Calculated properties

crystal & symmetry & functional & compression modulus [GPa] \\
\hline
TiWAu & P4/nmm & DFT (r2SCAN) & 203 \\
inverse perovskite Nd3PbN & - & DFT (r2SCAN) & 82 \\
Zn2NiSeO6 & C2/c & r2SCAN+U & 165 \\
CuSn4S8 & F-43m & DFT (r2SCAN) & 58 \\